Computed values

| Formula | Space group | System | Functional | Result |
|---|---|---|---|---|
| MgSiO3 | C2/m | (100) surface, 18.8 Å film | DFT-PBE | average distance from each atom to its closest neighbor 1.716 Å; distance between the top and bottom atomic planes of the slab 18.43 Å; separation of the closest pair of atoms 1.603 Å |
| monoclinic ordered Bi2S1.5Te1.5 | No. 12 | isolated sheet, 1-layer slab | PBE+D3(BJ) | average distance from each atom to its closest neighbor 2.852 Å; out-of-plane distance between the outermost atoms 7.853 Å; unit-cell edge length a 4.165 Å; length of lattice vector b 7.125 Å |
| trigonal As3 Ga1 In2(11-20) slab | No. 156 | 4.2 Å thick layer | DFT-PBEsol | average distance from each atom to its closest neighbor 2.504 Å; distance between the top and bottom atomic planes of the slab 2.798 Å; separation of the closest pair of atoms 2.415 Å |
| ordered In0.5Ga0.5Se | - | isolated sheet | DFT-PBEsol | average distance from each atom to its closest neighbor 2.492 Å; out-of-plane distance between the outermost atoms 5.075 Å; unit-cell edge length a 6.692 Å; In–neighbour distance averaged over the 4 closest atoms 2.636 Å; Ga–neighbour distance averaged over the 4 closest atoms 2.494 Å |
| tetragonal Ag1 Li1(001) slab | No. 141 | 9.1 Å thick layer | DFT-PBE | average distance from each atom to its closest neighbor 2.778 Å; distance between the top and bottom atomic planes of the slab 7.715 Å; separation of the closest pair of atoms 2.761 Å |
| CoNiB2 | Amm2 | (010) surface, 5.7 Å film | DFT-PBEsol | average distance from each atom to its closest neighbor 1.903 Å; distance between the top and bottom atomic planes of the slab 4.174 Å; separation of the closest pair of atoms 1.747 Å |
| monoclinic N4 Nb1 Ti1 Zr2(010) slab | No. 12 | 6.3 Å thick layer | DFT-PBE | average distance from each atom to its closest neighbor 2.068 Å; distance between the top and bottom atomic planes of the slab 4.658 Å; separation of the closest pair of atoms 1.958 Å |
| La2OS2 | Pnma | (010) surface, 4.1 Å film | DFT-PBEsol | average distance from each atom to its closest neighbor 2.473 Å; distance between the top and bottom atomic planes of the slab 3.358 Å; separation of the closest pair of atoms 2.257 Å |
| rhombohedral C2 Sc1 V1(11-20) slab | No. 166 | 6.1 Å thick layer | DFT-PBE | average distance from each atom to its closest neighbor 1.987 Å; distance between the top and bottom atomic planes of the slab 4.777 Å; separation of the closest pair of atoms 1.889 Å |
| Ni2ZnGa | P4/mmm | (110) surface, 4.0 Å film | DFT-PBEsol | average distance from each atom to its closest neighbor 2.467 Å; distance between the top and bottom atomic planes of the slab 2.525 Å; separation of the closest pair of atoms 2.465 Å |
| orthorhombic Fe1 Ni1(001) slab | No. 66 | 8.7 Å thick layer | DFT-PBE | average distance from each atom to its closest neighbor 2.426 Å; distance between the top and bottom atomic planes of the slab 7.341 Å; separation of the closest pair of atoms 2.379 Å |
| tetragonal Ag1 Cu1(001) slab | No. 129 | 7.2 Å thick layer | DFT (r2SCAN) | average distance from each atom to its closest neighbor 2.583 Å; distance between the top and bottom atomic planes of the slab 5.082 Å; separation of the closest pair of atoms 2.488 Å |
| tetragonal C1 N1 V2(110) slab | No. 123 | 8.3 Å thick layer | DFT-PBE | average distance from each atom to its closest neighbor 1.997 Å; distance between the top and bottom atomic planes of the slab 6.428 Å; separation of the closest pair of atoms 1.936 Å |
| orthorhombic ordered Sn0.5Ge0.5Se | No. 26 | isolated sheet, 4-layer stack | rev-vdW-DF2 | average distance from each atom to its closest neighbor 2.643 Å; out-of-plane distance between the outermost atoms 19.72 Å; mean interlayer spacing ⟨d⟩ 5.627 Å |
| orthorhombic Al1 In2 N5 Sc2(010) slab | No. 44 | 6.8 Å thick layer | DFT-PBEsol | average distance from each atom to its closest neighbor 2.180 Å; distance between the top and bottom atomic planes of the slab 4.664 Å; separation of the closest pair of atoms 2.062 Å |
| monoclinic Fe5 Mn1(100) slab | No. 10 | 4.8 Å thick layer | DFT-PBEsol | average distance from each atom to its closest neighbor 2.277 Å; distance between the top and bottom atomic planes of the slab 3.624 Å; separation of the closest pair of atoms 1.977 Å |
| ZrCuSi2 | P4/nmm | (100) surface, 7.4 Å film | DFT-PBEsol | average distance from each atom to its closest neighbor 2.445 Å; distance between the top and bottom atomic planes of the slab 5.699 Å; separation of the closest pair of atoms 2.253 Å |
| stishovite (SiO2) | P42/mnm | (100) surface, 12.7 Å film | DFT-PBE | average distance from each atom to its closest neighbor 1.753 Å; distance between the top and bottom atomic planes of the slab 12.39 Å; separation of the closest pair of atoms 1.698 Å |
| hexagonal magnesium tin nitride(11-20) slab | No. 187 | 3.7 Å thick layer | DFT-PBE | average distance from each atom to its closest neighbor 2.100 Å; distance between the top and bottom atomic planes of the slab 1.902 Å; separation of the closest pair of atoms 2.086 Å |
| HfS3 | P21/m | sheet, 1 layer | r2SCAN+D3(BJ) | average distance from each atom to its closest neighbor 2.322 Å; out-of-plane distance between the outermost atoms 5.853 Å; unit-cell edge length a 3.584 Å; length of lattice vector b 5.099 Å |
| Al3 Li1 | - | (100)-oriented film, roughly 10 Å in thickness, outermost Al sites occupied by Pb | DFT-PBE | average distance from each atom to its closest neighbor 2.768 Å; out-of-plane distance between the outermost atoms 9.242 Å; dNN between a substituted site and the rest of the film 2.760 Å |
| orthorhombic Sc1 Si4 V1(110) slab | No. 22 | 8.4 Å thick layer | DFT-PBE | average distance from each atom to its closest neighbor 2.505 Å; distance between the top and bottom atomic planes of the slab 7.457 Å; separation of the closest pair of atoms 2.454 Å |
| tetragonal Ge4 Pt1(101) slab | No. 125 | 7.6 Å thick layer | DFT-PBEsol | average distance from each atom to its closest neighbor 2.516 Å; distance between the top and bottom atomic planes of the slab 6.274 Å; separation of the closest pair of atoms 2.468 Å |
| rhombohedral Br3 F3 Sc2 | No. 146 | isolated sheet, 1-layer slab | PBE+D3(BJ) | average distance from each atom to its closest neighbor 2.285 Å; out-of-plane distance between the outermost atoms 2.631 Å; unit-cell edge length a 6.179 Å |